DFT results

| formula | symmetry | theory | result |
|---|---|---|---|
| Al2Ni7Ba3 | #166 | DFT (r2SCAN) | (ρλ)_max (worst transport axis) 23.5 ×10⁻¹⁶ Ω m² |
| CeLiKSe3 | #11 | r2SCAN+rVV10 | avg. Bader charge (K) 0.83 e; avg. Bader charge (Li) 0.87 e; avg. Bader charge (Ce) 1.85 e; avg. Bader charge (Se) -1.18 e |
| Ti3V4Mo2 | C2/m | DFT (r2SCAN) | electron occupation of the 3d subshell per titanium atom 2.9; Ti 3d-band center vs. EF (occupied states) -1.40 eV; electron occupation of the 3d subshell per vanadium atom 3.9; V 3d-band center vs. EF (occupied states) -1.45 eV; electron occupation of the 4d subshell per molybdenum atom 5.5; Mo 4d-band center vs. EF (occupied states) -2.01 eV |
| AlPtSr2 | #38 | DFT (r2SCAN) | Sr 4d partial density of states at the Fermi level per eV per Sr atom 0.53; Pt 5d partial density of states at the Fermi level per eV per Pt atom 0.22; Al 3p partial density of states at the Fermi level per eV per Al atom 0.73 |
| SnPd2Zr2 | #127 | DFT (r2SCAN) | avg. Bader charge (Zr) 1.64 e; avg. Bader charge (Pd) -1.43 e; avg. Bader charge (Sn) -0.42 e |
| Al9Ag4Sr | #140 | DFT (r2SCAN) | unscreened Drude ħω_p 4.46 eV; lowest of the three principal unscreened plasma energies 3.97 eV; first (lowest) plasmon energy 13.98 eV; plasmonic quality factor −ε1/ε2 at 633 nm 0.60; total solar absorptance of an opaque surface 26 %; fraction of daylight transmitted by a 10-nm-thick film 16 % |
| MnCeRbTe3 | #63 | r2SCAN+rVV10 shifted to the HSE06 gap | na(589 nm) 2.52; refractive index for 589 nm light polarised parallel to the b-axis 2.33; refractive index along the c axis at 589 nm 2.54 |
| VCrKBr6 | #163 | hybrid DFT (HSE06) | computed E_gap 1.82 eV |
| UCuGe | P-6m2 | DFT (r2SCAN) | U magnetic moment 2.51 Bohr magnetons; Ge magnetic moment -0.07 Bohr magnetons |
| AlTi6Ge | #187 | DFT (r2SCAN) | zz component of the Al electric-field-gradient tensor in its principal axis system -0.54 ×10²¹ V/m²; aluminum electric field gradient (EFG) asymmetry parameter 0.00; Al NQCC (absolute value) 1.90 MHz; highest Al NQR frequency 0.570 MHz; zz component of the Ge electric-field-gradient tensor in its principal axis system -2.02 ×10²¹ V/m²; germanium electric field gradient (EFG) asymmetry parameter 0.00 |
| GaInMg3O6 | #160 | DFT (r2SCAN) | density-of-states mass of conduction electrons 0.32 m0; Nc at 300 K 4.6e+18 cm^-3; energy separation to the next conduction band 1.11 eV; effective mass of holes 2.4 m0; DOS effective mass m*_DOS (holes) 13 m0; effective density of states in the valence band at 300 K 1.2e+21 cm^-3 |
| Ba2Zn5Ge3 | Ibam | DFT (r2SCAN) | imaginary part of the interband dielectric function at 0.5 eV 57; imaginary part of the interband dielectric function at 0.75 eV 45; imaginary part of the interband dielectric function at 1 eV 26; imaginary part of the interband dielectric function at 1.25 eV 19; imaginary part of the interband dielectric function at 1.5 eV 17; imaginary part of the interband dielectric function at 2 eV 20 |
| Al5Ir6Nb | #71 | DFT (r2SCAN) | (ρλ)_max (worst transport axis) 68.4 ×10⁻¹⁶ Ω m² |
| RhNb | #51 | DFT (r2SCAN) | Re(ε) at 633 nm -0.51; imaginary part of the dielectric function at 633 nm 27 |
| ZnCdK2Cl6 | #148 | r2SCAN+rVV10 shifted to the HSE06 gap | long-wavelength refractive index 1.78; electronic part of the relative permittivity (εel) 3.17; optical constant n at 589 nm 1.81; optical anisotropy Δn in the long-wavelength limit 0.012; birefringence at a wavelength of 589 nm 0.012; Abbe value 32 |
| SrFeC2O6 | #2 | r2SCAN+U | net magnetic moment μ 0.00 μ_B/atom |